Simulation summary

[DFT-r2SCAN] Ti₂CoPd [P4/mmm], Hf dopant on a Ti site, 1 in every 16 substituted (remark: doubtful): lattice constant a = 2.903 Å, lattice constant c = 6.906 Å, mean distance from the doped site to its 12 nearest neighbours = 2.826 Å, change in volume per atom = 0.788 %